Simulation summary

According to r²SCAN, V3InO9 in C2/c has a shear modulus G of 21 GPa and an elastic modulus (E) of 52 GPa.

At the r2SCAN+U level, CuNaO in I4/mmm shows a shear modulus G of 24 GPa and an elastic modulus (E) of 62 GPa.

At the r2SCAN+U level, Mn3Li2F8 in P-1 shows a shear modulus G of 27 GPa and an elastic modulus (E) of 71 GPa.

According to r²SCAN, In11Ni15La2 in Cm has a shear modulus G of 47 GPa and an elastic modulus (E) of 126 GPa.

According to r²SCAN, InTiHfN in P-3m1 has a shear modulus G of 100 GPa and an elastic modulus (E) of 246 GPa.

At the r²SCAN level, CrPt2 in Cmmm shows a shear modulus G of 108 GPa and an elastic modulus (E) of 279 GPa.

At the r²SCAN level, Ta11RuN12 in R32 shows a shear modulus G of 228 GPa and an elastic modulus (E) of 562 GPa.

At the r²SCAN level, OsGa16La7O36 in Cm shows a shear modulus G of 52 GPa and an elastic modulus (E) of 138 GPa.

According to GGA-PBEsol, AlAuLu in P-62m has a shear modulus G of 40 GPa and an elastic modulus (E) of 108 GPa.

At the r2SCAN+rVV10 level, Zn2Mo3N in P4132 shows a shear modulus G of 116 GPa and an elastic modulus (E) of 301 GPa.

At the r2SCAN+rVV10 level, NbS in P-6m2 shows a shear modulus G of 108 GPa and an elastic modulus (E) of 274 GPa.

At the r²SCAN level, BiLiSi2O6 in C2/c shows a shear modulus G of 49 GPa and an elastic modulus (E) of 122 GPa.

According to r²SCAN, ilmenite MnCoO3 has a shear modulus G of 88 GPa and an elastic modulus (E) of 231 GPa.

At the GGA-PBEsol level, In4LaBa3 in P4/mmm shows a shear modulus G of 17 GPa and an elastic modulus (E) of 43 GPa.

At the r2SCAN+D4 level, 1T-HfTe2 shows a shear modulus G of 19 GPa and an elastic modulus (E) of 45 GPa.

At the r2SCAN+rVV10 level, (H3O)4HfIrF12 in P-1 shows a shear modulus G of 10 GPa and an elastic modulus (E) of 25 GPa.

At the r²SCAN level, sillenite-type Bi12GeO20 shows a shear modulus G of 33 GPa and an elastic modulus (E) of 84 GPa. In the lab, Bi12GeO20 (I23) shows a shear modulus of 34.95 GPa (cubic, single crystal, 295 K, Hill average of single-crystal constants, adiabatic, resonance) and a Young's modulus of 82 GPa.

According to r2SCAN+rVV10, Tl2Ge2Se5 in C2/c has a shear modulus G of 10 GPa and an elastic modulus (E) of 27 GPa.

At the r²SCAN level, Ir6ScSi4 in P-6m2 shows a shear modulus G of 108 GPa and an elastic modulus (E) of 286 GPa.

According to r²SCAN, MgIrO4 in P2/c has a shear modulus G of 79 GPa and an elastic modulus (E) of 201 GPa.

According to r²SCAN, Cs2SeS in P21/c has a shear modulus G of 4 GPa and an elastic modulus (E) of 10 GPa.

At the r2SCAN+rVV10 level, P4O8 in C2/c shows a shear modulus G of 11 GPa and an elastic modulus (E) of 27 GPa.

According to r²SCAN, ZrPdZn in P63/mmc has a shear modulus G of 47 GPa and an elastic modulus (E) of 127 GPa.

At the r2SCAN+rVV10 level, ThNI in P4/nmm shows a shear modulus G of 29 GPa and an elastic modulus (E) of 70 GPa.

At the r2SCAN+rVV10 level, PbSc2P in R-3m shows a shear modulus G of 42 GPa and an elastic modulus (E) of 108 GPa.

According to r²SCAN, Sr2GeSe4 in Ama2 has a shear modulus G of 16 GPa and an elastic modulus (E) of 41 GPa.

According to r2SCAN+U, Ca2CrMoO6 in C2/m has a shear modulus G of 80 GPa and an elastic modulus (E) of 210 GPa.

According to r2SCAN+rVV10, In6PtBa in P4/mmm has a shear modulus G of 28 GPa and an elastic modulus (E) of 73 GPa.

At the r²SCAN level, Al4SnO7 in Pmn21 shows a shear modulus G of 37 GPa and an elastic modulus (E) of 91 GPa.

According to r²SCAN, Ga5Rh3Ho2 in Ibam has a shear modulus G of 52 GPa and an elastic modulus (E) of 138 GPa.

At the r2SCAN+U level, Mg4Fe3SnP16O48 in P-1 shows a shear modulus G of 38 GPa and an elastic modulus (E) of 95 GPa.

At the r2SCAN+rVV10 level, AlZr3N in Cmcm shows a shear modulus G of 99 GPa and an elastic modulus (E) of 244 GPa.